| Formula | Space group | Case | Method | Remark | ΔHf [eV atom⁻¹] | expt. |
|---|---|---|---|---|---|---|
| SnMoSe3Te | P3m1 | - | r²SCAN+rVV10 | - | -0.30 | - |
| Ge4S5Se3 | Pm | - | PBE+D3(BJ) | - | -0.27 | - |
| Li2SeO | P6_3mc | - | TPSS | doubtful: it includes the strain energy of another functional's geometry | -1.04 | - |
| Pd4Co2Si3 | Amm2 | - | r²SCAN+rVV10 | doubtful | -0.51 | - |
| Li2TaNbSe6 | R3 | - | SevenNet-l3i5 (machine-learned potential) | - | -0.77 | - |
| WTe2 | Pmn2_1 | - | LDA | doubtful: it includes the strain energy of another functional's geometry | -0.12 | formation enthalpy -38 kJ/mol (single crystal, 298.15 K, fluorine combustion calorimetry) |
| GeSnAs2 | R3m | - | PET-OMat-S+D3(BJ) (machine-learned potential) | - | 0.12 | - |
| Ir2GeSi | P2_1/m | - | MACE-MPA-0 (machine-learned potential) | - | -0.52 | - |
| MgZn2O3 | C2 | - | PBE | - | -1.88 | - |
| Pb3Sn2ZnS6 | P4mm | - | LDA | doubtful: it includes the strain energy of another functional's geometry | -0.57 | - |
| WMoN | R3m | - | PBE | - | -0.18 | - |
| Pb3ZrPtS7 | I4mm | - | PBE | doubtful: it includes the strain energy of another functional's geometry | -0.49 | - |
| K2AuF4 | C2/m | started as C2/m | PBE | - | -1.89 | - |
| Ir4GeSi3 | R3 | - | vdW-DF-C09 | - | -0.48 | - |
| PbCdS2 | R-3m | - | TPSS | - | -0.55 | - |
| Pt3NiSe4 | R3m | - | MACE-MPA-0 (machine-learned potential) | doubtful: it includes the strain energy of another functional's geometry | -0.24 | - |
| Re3Se5S | - | freestanding sheet | LDA | doubtful: it includes the strain energy of another functional's geometry | -0.17 | - |
| HfZr3N4 | R-3m | - | PW91 | doubtful: it includes the strain energy of another functional's geometry | -1.99 | - |
| Ge2Sc2Te5 | P-3m1 | - | rVV10 | - | -0.67 | - |
| CuIn2SnO6 | P-6m2 | - | r²SCAN | doubtful: it includes the strain energy of another functional's geometry | -1.46 | - |
| La5Sn3 | P6_3/mcm | - | r²SCAN | - | -0.83 | - |
| Cu5As | R32 | - | PBE | doubtful: it includes the strain energy of another functional's geometry | 0.06 | - |
| Hf4C3N | Cmmm | - | TPSS | doubtful: it includes the strain energy of another functional's geometry | -1.35 | - |
| SnGeSi | Cm | - | r²SCAN | doubtful: it includes the strain energy of another functional's geometry | 0.09 | - |